Computed values

At the r2SCAN-D4//ωB97X-D3(BJ) level, the homogeneous gas reaction of MoI4 with N2O yielding MoOI4 and N2 by transfer of an oxygen atom (remark: the same calculation in ωB97M-V missed its lab check on transition metals' reaction enthalpies) shows an enthalpy of reaction at 298 K of -235.9 kJ/mol.
At the ωB97M-V//ωB97X-D3(BJ) level, the gas-phase protolysis ScCl3 + CH3CH(CH3)OH → Sc(CH3CH(CH3)O)Cl2 + HCl (remark: this method missed its lab check on transition metals' reaction enthalpies) shows an enthalpy of reaction at 298 K of 6.9 kJ/mol, a Gibbs free energy of reaction at 100 °C and 1 bar of 13.3 kJ/mol, a Gibbs free energy of reaction at 200 °C and 1 bar of 15.7 kJ/mol, a Gibbs free energy of reaction at 300 °C and 1 bar of 18.1 kJ/mol and a Gibbs free energy of reaction at 400 °C and 1 bar of 20.4 kJ/mol.
According to ωB97M-V//PBE0-D3(BJ), the gas-phase reaction Ga(nPr)3 → GaH(nPr)2 + propene (remark: not checked against measurements) has a reaction enthalpy at 298 K of 104.2 kJ/mol, a Gibbs free energy of reaction at 298 K and 1 bar of 47 kJ/mol, a Gibbs free energy of reaction at 500 K and 1 bar of 7 kJ/mol and a Gibbs free energy of reaction at 700 K and 1 bar of -34 kJ/mol.
According to r2SCAN-D4//ωB97X-D3(BJ), the gas-phase insertion ScCl3 + SiH2 → Sc(SiH2Cl)Cl2 (remark: the same calculation in ωB97M-V missed its lab check on transition metals' reaction enthalpies; the bond is only partly broken in the product) has an enthalpy of reaction at 298 K of -181.9 kJ/mol.
According to PBE0-D3(BJ)//ωB97X-D3(BJ) (ωB97X-V for some structures), the gas-phase oxidative addition MoCp(CO)(NO) + CH3CH2I → Mo(C2H5)CpI(CO)(NO) (remark: the same calculation in ωB97M-V missed its lab check on transition metals' reaction enthalpies) has an enthalpy of reaction at 298 K of -160.1 kJ/mol.
According to r2SCAN+rVV10//PBE0-D3(BJ), the gas-phase reaction NCCHO → HCN + CO (remark: not checked against measurements) has a reaction enthalpy at 298 K of 3.7 kJ/mol.
According to CCSD(T)//PBE0-D3(BJ), the gas-phase reaction PH2(nPr) → PH + C3H8 (remark: not checked against measurements) has a reaction enthalpy at 298 K of 186.1 kJ/mol.
At the PBE0-D3(BJ) level, the gas-phase reaction Ru(acac)2(CO)2 + NH3 → Ru(NH2)(acac)(CO)2 + Hacac (acac: acetylacetonato) (remark: not checked against measurements) shows a reaction enthalpy at 298 K of 123.9 kJ/mol and a reaction entropy at 298 K and 1 bar of 64 J/(mol K).
At the ωB97M-V//PBE0-D3(BJ) level, the gas-phase reaction B(NEtMe)3 → BH(NEtMe)2 + MeN=CHMe (remark: not checked against measurements) shows a reaction enthalpy at 298 K of 139.7 kJ/mol, a Gibbs free energy of reaction at 298 K and 1 bar of 81 kJ/mol, a Gibbs free energy of reaction at 500 K and 1 bar of 40 kJ/mol and a Gibbs free energy of reaction at 700 K and 1 bar of -1 kJ/mol.
At the ωB97M-V//PBE0-D3(BJ) level, the gas-phase reaction Si2Cl6 → SiCl2SiCl3 + Cl (remark: not checked against measurements) shows a reaction enthalpy at 298 K of 452.7 kJ/mol.
At the rev-vdW-DF2//PBE0-D3(BJ) level, the gas-phase reaction Hf(CH3)2Cp2 → Hf(cyclo[CCHCHCHCH])(CH3)Cp + CH4 (remark: not checked against measurements) shows a reaction enthalpy at 298 K of 206.6 kJ/mol.
At the PBE0-D3(BJ) level, the gas-phase reaction VO(OiPr)3 → VO(OH)(OiPr)2 + propene (remark: not checked against measurements) shows a reaction enthalpy at 298 K of 84.0 kJ/mol and a reaction entropy at 298 K and 1 bar of 197 J/(mol K).